Simulation summary

Crystal, Functional, Calculated smallest direct gap [eV], experiment
cadmium telluride, DD-RSH-CAM, 1.563, band gap = 1.5 eV (bulk)